## ZrTiGa in P63/mmc
r²SCAN results
formation energy from the elements: -0.47 eV/atom